DFT results

The reaction Mo(C6H6)2 → C12H11Mo* + H* (by C-H scission, on the surface's metal atoms) on bare TiN(100) (1.16 nm² cell) was studied in RPBE//r2SCAN+rVV10 (remark: not checked against measurements; a structure isn't fully relaxed), where its adsorbed-product state energy with respect to the isolated reactants (with annealing of the surface) equals 0.05 eV.
Within r2SCAN+rVV10, H2S on unpassivated amorphous HfO2 (coverage 0.84 × 10¹⁴ cm⁻², molecular state) (remark: not checked against measurements; one small patch, and a learned potential made the glass; at best metastable, as a reacted form is lower in r2SCAN+rVV10) is found to have an adsorption energy, negative when adsorption is favourable of -1.12 eV.